Computed values

crystal	case	method	remark	result
Si(111) with one F bonded to every outermost Si atom	etch step (*Si)3Si• + COF2(g) → (*Si)3SiF + COF(g) (the dangling bond taking F from COF2), simulation cell with a 1.15 nm² cross-section parallel to the surface	transition-state theory on RPBE//r²SCAN+rVV10	r2SCAN+rVV10 missed its lab check on barriers; semilocal DFT tends to lower or remove radicals' barriers	lg(r/s⁻¹) per free surface site at 25 °C, starting from the gas at a pressure of 1 Torr -15.3; lg(r/s⁻¹) per free surface site at 250 °C, starting from the gas at a pressure of 1 Torr -7.4; lg(r/s⁻¹) per free surface site at 600 °C, starting from the gas at a pressure of 1 Torr -2.9
hydroxylated α-cristobalite SiO2(101) with 4.9 single silanols per nm²	reaction O-AlMe(OiPr)* + H2O → O-Al(OH)(OiPr)* + CH4 (co-reactant's ligand exchange; following O-H* + AlMe2(OiPr) → O-AlMe(OiPr)* + CH4; the grafted Al is bonded to one O and one OH of the surface), cell cross-section 1.63 nm² parallel to the surface	transition-state theory on ωB97M-V//r²SCAN+rVV10	r2SCAN+rVV10 missed its lab check on barriers; a lower path may exist	log rate (base 10, s⁻¹ per free site) with the gas at 1 Torr as the initial state, at 100 °C -4.2; log rate (base 10, s⁻¹ per free site) with the gas at 1 Torr as the initial state, at 200 °C -2.9; log rate (base 10, s⁻¹ per free site) with the gas at 1 Torr as the initial state, at 300 °C -2.1; log rate (base 10, s⁻¹ per free site) with the gas at 1 Torr as the initial state, at 400 °C -1.4; common logarithm of the rate constant in s⁻¹ for the adsorbed reactant to cross the barrier at 100 °C -3.1; common logarithm of the rate constant in s⁻¹ for the adsorbed reactant to cross the barrier at 200 °C 0.4